DFT results

With r2SCAN+rVV10//rev-vdW-DF2, we obtain for the reaction Ru(CO)5(g) + 5/2 O2(g) → Ru(s) + 5 CO2(g) (remark: this method missed its lab check, putting depositions too far uphill) an electronic reaction energy ΔEr of -12.52 eV, a Gibbs free energy of reaction at 200 °C and 1 bar partial pressure of each gas of -12.87 eV, a Gibbs free energy of reaction at 300 °C and 1 bar partial pressure of each gas of -12.97 eV and a Gibbs free energy of reaction at 400 °C and 1 bar partial pressure of each gas of -13.07 eV.
Calculations on the reaction MoHCp(CO)3(g) + 5/2 N2H4(g) → Mo(s) + 5 HCN(g) + 3 CO(g) + 11/2 H2(g) with RPBE//rev-vdW-DF2 (remark: this method missed its lab check, putting depositions too far uphill) yield an electronic reaction energy ΔEr of 6.94 eV, a Gibbs free energy of reaction at 200 °C and 1 bar partial pressure of each gas of -1.42 eV, a Gibbs free energy of reaction at 300 °C and 1 bar partial pressure of each gas of -2.82 eV and a Gibbs free energy of reaction at 400 °C and 1 bar partial pressure of each gas of -4.24 eV.